First-principles data

* Nb(110) with one Nb atom 2.2 Å below the surface replaced by Al: rev-vdW-DF2 (remark: this method missed its lab check on pure metals) energy to replace one niobium atom with aluminum using the elemental solids as reservoirs -0.42 eV, impurity segregation energy, E(this site) − E(same site type 4.6 Å deep) 0.27 eV
* the reaction SiH3N(CH3)2* → SiH2N(CH3)2* + H* on Si-terminated C49-TiSi2(021) (axes a < c < b): optB88-vdW//rev-vdW-DF2 (remark: not checked against measurements; the surface itself rearranges) ΔE$_{rxn}$ (species adsorbed separately) -0.32 eV